Computed values

The initial uptake of Mo(CO)6 after the inhibitor 1-octanethiol (100 Pa; a full layer wherever it stays) on clean Mo(110) surface versus an a-SiO₂ surface with 4.1 OH groups per nm² (precursor at 10 Pa) was studied in transition-state theory on r2SCAN+rVV10 (no better than guessing on published processes) (remark: this method missed its lab check on sticking probabilities; first steps on ideal surfaces, not a film's selectivity; one patch of a glass that a learned potential made; the slab has a lower form; this approach missed its lab check on selectivity; uptake on Mo(110) is rough), where its log10 of the uptake selectivity for Mo(110) over SiO₂ (ratio of rates) at 150 °C equals -31.0, its log10 of the uptake selectivity for Mo(110) over SiO₂ (ratio of rates) at 250 °C equals -25.7 and its log10 of the uptake selectivity for Mo(110) over SiO₂ (ratio of rates) at 350 °C equals -22.1.